Computed values

Calculations on La vacancy in amorphous La2O3 with HSE06 (remark: this method missed its lab check; a learned potential made the glass) yield a SD of vertical charge transition level from E_VBM across defect sites (q: -2 → -3) of 0.15 eV.
With HSE06, we obtain for O vacancy in amorphous Nb2O5 (remark: this method missed its lab check; a learned potential made the glass) a SD of vertical charge transition level from E_VBM across defect sites (q: +1 → +2) of 0.37 eV.